formula  space group  system  functional  remark  net p spin on the atom (in its PAW sphere) [electrons]
monoclinic hafnium oxide  -  point defect N_i, charge 0, spin 1/2, about C1 symmetry, nucleus: N with 1 O at 1.39 Å and 3 Hf at 2.19 to 2.77 Å, part of the defect and with the most spin  HSE06  -  0.489
alpha-quartz SiO2  P3221  Al on Si's site, charge +1, spin 1, about C2 symmetry, nucleus: O with 1 Si at 1.69 Å and 1 Al at 1.80 Å, with the most spin, mean of 2 alike  HSE06  HSE06, which gave the structure, may spread the hole too far  0.597